| formula | space group | system | theory | remark | result |
|---|---|---|---|---|---|
| Ti2AgCu3 | P3m1 | (11-20) surface, 6.7 Å film | PBEsol | - | specific surface energy 1.58 J m⁻² |
| BiInO3 | Pna21 | (100) surface, 8.9 Å film | r2SCAN | - | calculated smallest direct gap 2.729 eV |
| V7Ru | Im-3m | neutral vanadium monovacancy (v(V)) (next to 2 Ru and 6 V), 32-atom supercell, Ru-rich conditions | PBEsol | - | formation enthalpy 2.91 eV |
| anti-CdI2-type Ti2O | P-3m1 | Re substituting for Ti, 1 in 18 | r2SCAN | - | density of electronic states g(E) within roughly 0.4 eV on either side of the Fermi level 0.413 states/eV per atom |
| YInSe3 | P21/m | - | SevenNet-0 (machine-learned potential) | - | formation energy per atom -1.20 eV/atom |
| Zr2AuAg | P4/mmm | (110)-oriented surface, film thickness 4.3 Å | HSE06 | - | workfunction 3.63 eV |
| NaLiTe | P4/nmm | (100)-oriented surface, film thickness 13.4 Å | PBEsol | - | ionisation energy 4.57 eV |
| KBaSb | P63/mmc | (10-10)-oriented surface, film thickness 10.3 Å | PBEsol | - | specific surface energy 0.80 J m⁻² |
| LaZnAsN | R3m | (11-20)-oriented surface, film thickness 5.9 Å | r2SCAN | - | specific surface energy 0.84 J m⁻² |
| ordered In0.5Ga0.5AlSe3 | Cm | - | SCAN | doubtful | hole effective mass mh* harmonically averaged over directions 0.754 mₑ |
| Ca5MgTe5S | Cm | - | PBE0 | doubtful: it includes the strain energy of another functional's geometry | formation energy referenced to the C2/m phases of Ca5MgS6 and Ca5MgTe6 31.80 meV per atom |
| Hg2SeTe | Pmn21 | (010) surface, 9.0 Å film | PBEsol | - | conduction band minimum below the vacuum level 4.50 eV |
| MnFe3PtPd | - | (110) film, about 8 Å thick (on the ordered crystal's own axes), with Cr for the outermost Mn | r2SCAN | - | density of electronic states g(E) within roughly 0.2 eV on either side of the Fermi level 0.653 states/eV per atom; spin polarization around the Fermi energy -28.42 %; max. atomic spin moment ms 3.696 μ_B |
| ordered InSe0.5S0.5 | - | neutral In monovacancy (V(In)) (next to 1 In, 2 S and 1 Se) in a sheet, supercell of 32 atoms | r2SCAN+D3(BJ)-ATM | doubtful | workfunction 6.23 eV |
| ordered InP0.5As0.5 | Pmn21 | (100)-oriented surface, film thickness 10.6 Å | MS1 | - | ionisation energy 5.12 eV |
| Y2Ta2C3 | C2/m | (001)-oriented surface, film thickness 10.9 Å | HSE12s | - | density of electronic states g(E) within roughly 0.2 eV on either side of the Fermi level 0.343 states/eV per atom |